Crystal & Space group & System & Method & Remark & Result \\
\hline
ordered W0.25Mo0.75Te2 & Pmm2 & under biaxial strain of +1% in the (010) plane & rVV10 & - & maximum distance from Mo to its first-shell neighbors 2.776 Å; strain along the (010) plane normal -0.554 % \\
ordered W0.5Mo0.5 & Cmmm & uniaxial [001] strain of -0.8% & PBE & - & maximum distance from Mo to its first-shell neighbors 2.756 Å; mean transverse normal strain 0.249 % \\
ordered W0.75Mo0.25Se2 & Pmm2 & - & PBE+D3(BJ) & - & maximum distance from Mo to its first-shell neighbors 2.531 Å \\
As2I2MoTa & Cm & uniaxial [010] strain of +1% & PBE+D3(BJ) & - & maximum distance from Mo to its first-shell neighbors 2.778 Å; mean transverse normal strain -0.180 % \\
ordered MoS0.25Se1.75 & Pm & uniaxial [100] strain of -1% & r2SCAN+D3(BJ) & - & maximum distance from Mo to its first-shell neighbors 2.529 Å; mean transverse normal strain 0.202 % \\
MoO5Zr & Pm & under biaxial strain of -1% in the (010) plane & PBE & - & maximum distance from Mo to its first-shell neighbors 2.187 Å; strain along the (010) plane normal 0.179 % \\
Cr3WMo2N6 & Cm & -1% uniaxial strain along [010] & PBEsol & - & maximum distance from Mo to its first-shell neighbors 2.173 Å; mean transverse normal strain 0.241 % \\
Hf3MoN4 & Pmn21 & - & LDA & - & maximum distance from Mo to its first-shell neighbors 2.255 Å \\
ordered W0.25Mo0.75S2 & Pmm2 & under biaxial strain of -2% in the (010) plane & PBE+D3(BJ) & - & maximum distance from Mo to its first-shell neighbors 2.392 Å; strain along the (010) plane normal 0.688 % \\
W2MoO9 & Cmmm & -1.6% biaxial strain in the (001) plane & PBEsol & - & maximum distance from Mo to its first-shell neighbors 1.905 Å; strain along the (001) plane normal 0.187 % \\
Cr7MoN8 & Cm & under biaxial strain of +0.75% in the (001) plane & PBE & doubtful & maximum distance from Mo to its first-shell neighbors 2.150 Å; strain along the (001) plane normal -0.483 % \\
MoTaW2 & P2/m & uniaxial [010] strain of +1% & PBEsol & - & maximum distance from Mo to its first-shell neighbors 2.756 Å; mean transverse normal strain -0.304 % \\
MoNb3Se8 & Pmm2 & under biaxial strain of -1.5% in the (010) plane & rev-vdW-DF2 & - & maximum distance from Mo to its first-shell neighbors 2.557 Å; strain along the (010) plane normal 1.185 % \\
ordered MoAs0.75P0.25 & C2 & under biaxial strain of -0.5% in the (100) plane & LDA & - & maximum distance from Mo to its first-shell neighbors 2.544 Å; strain along the (100) plane normal 0.290 % \\
MoPtS4 & P2/m & pressurized to 2 GPa & rev-vdW-DF2 & - & maximum distance from Mo to its first-shell neighbors 2.427 Å; volume strain εV -4.120 % \\
MoS4Sn & Imma & pressurized to 1.5 GPa & PBEsol & - & maximum distance from Mo to its first-shell neighbors 2.414 Å; volume strain εV -4.109 % \\
MoNb3Ru4 & Pmmm & - & r2SCAN & - & maximum distance from Mo to its first-shell neighbors 3.004 Å \\
MoAg & Cmmm & -1.6% biaxial strain in the (001) plane & PBEsol & - & maximum distance from Mo to its first-shell neighbors 3.348 Å; strain along the (001) plane normal 1.431 % \\
ordered W0.625Mo0.375 & P2 & pressurized to 16 GPa & r2SCAN & - & maximum distance from Mo to its first-shell neighbors 2.702 Å; volume strain εV -4.681 % \\
MoTi & Cmmm & - & PBE & - & maximum distance from Mo to its first-shell neighbors 3.175 Å \\
B2FeMo & Pmc21 & - & PBEsol & - & maximum distance from Mo to its first-shell neighbors 2.329 Å \\
Ge8Mo3Ti & Pm & uniaxial [100] strain of -3% & PBEsol & - & maximum distance from Mo to its first-shell neighbors 2.897 Å; mean transverse normal strain 0.807 % \\
MoSeTe3W & Pm & under biaxial strain of -1% in the (001) plane & PBE+D3(BJ) & - & maximum distance from Mo to its first-shell neighbors 2.916 Å; strain along the (001) plane normal 1.765 % \\
NbWMoS6 & Cm & +1.5% biaxial strain in the (010) plane & r2SCAN+D3(BJ) & - & maximum distance from Mo to its first-shell neighbors 2.416 Å; strain along the (010) plane normal -0.395 % \\
HfMo3N4 & P2/m & under biaxial strain of -2% in the (001) plane & PBE & - & maximum distance from Mo to its first-shell neighbors 2.209 Å; strain along the (001) plane normal 0.991 % \\
ordered W0.25Mo0.75O3 & Pm & under biaxial strain of -1% in the (001) plane & rev-vdW-DF2 & - & maximum distance from Mo to its first-shell neighbors 2.092 Å; strain along the (001) plane normal 1.733 % \\
W4Mo & C2/m & +2.4% biaxial strain in the (100) plane & PBEsol & - & maximum distance from Mo to its first-shell neighbors 2.802 Å; strain along the (100) plane normal -1.888 % \\
Ba2MoO8RuSr2 & Amm2 & under biaxial strain of -1% in the (001) plane & PBE & - & maximum distance from Mo to its first-shell neighbors 2.089 Å; strain along the (001) plane normal 0.686 % \\
ordered W0.5Mo0.5Te2 & Pm & under biaxial strain of -3% in the (001) plane & PBE+D3(BJ) & - & maximum distance from Mo to its first-shell neighbors 2.795 Å; strain along the (001) plane normal 4.610 % \\
AgMo4 & Fmmm & uniaxial [010] strain of +1.5% & PBE & - & maximum distance from Mo to its first-shell neighbors 3.308 Å; mean transverse normal strain -0.435 % \\
FeMo & Cmme & uniaxial [100] strain of -1% & PBEsol & - & maximum distance from Mo to its first-shell neighbors 3.098 Å; mean transverse normal strain 0.383 % \\
Mo2S5Se3W2 & Pm & uniaxial [100] strain of +2.4% & PBE+D3(BJ) & - & maximum distance from Mo to its first-shell neighbors 2.551 Å; mean transverse normal strain -0.415 % \\